Computed values

Formula & Case & Functional & Si-O distance (bond to the leaving group) [Å] & Magnitude of the imaginary frequency [cm-1] \\
\hline
the fourth transition state in the aqueous cleavage of the Si-O bond of SiF3-OSi(NH2)3 (a cluster model of silicon oxynitride) by acid hydrolysis with H3O⁺ & 3 further explicit waters, etchant at 1 mol/L, associative path; at this point: Si-O breaks & B3LYP-D4/C-PCM & 2.185 & 122 \\